Calculated properties

At the B3LYP-D4/C-PCM level, the third intermediate in breaking the Mo-O bond of the MoO3 model cluster MoO2(OH)-OMoO2OH with HF2⁻ ions in water (4 further explicit waters, etchant at 1 mol/L, a path on which the metal first binds the new group; at this point: with the bond whole and a new group other than water on the metal) shows an interatomic distance r(Mo-O) for the bond to the departing group of 2.306 Å.
At the ωB97X-D3(BJ) level, the gas-phase protolysis MoH2(EtCp)2 + HCOOH → MoH2(EtCp)(HCOO) + EtCpH (EtCpH: 1-ethylcyclopentadiene) shows a newly formed Mo–O bond distance in product 1 of 2.10 Å, a Mo–O Mayer bond order in the first product (new bond) of 0.88, a Hirshfeld charge of Mo in the first product of 0.46 e, a H-C bond length in the second product (bond formed by the reaction) of 1.11 Å and a Mayer bond order between the newly bonded H and C atoms in the second product of 0.92.
According to ωB97X-D3(BJ), the gas-phase protolysis MoO2(acac)2 + CH3OH → MoO2(CH3O)(acac) + Hacac (Hacac: acetylacetone (enol), acac: acetylacetonate) has a newly formed Mo–O bond distance in product 1 of 1.87 Å, a Mo–O Mayer bond order in the first product (new bond) of 0.98, a Hirshfeld charge of Mo in the first product of 0.96 e, a H-O bond length in the second product (bond formed by the reaction) of 1.01 Å and a Mayer bond order between the newly bonded H and O atoms in the second product of 0.86.